First-principles data

DFT-PBE run on LuAlO3 (lutetium orthoaluminate) (No. 161) finished: crystal density = 8.049 g/cc, average nearest-neighbour interatomic distance = 1.949 Å, unit-cell parameter a = 5.235 Å, lattice parameter c = 13.04 Å, shortest Al nearest-neighbor distance = 1.890 Å; vs measured: LuAlO3 (Pnma): density 8.4 g/cm³ (298 K, Ce-activated)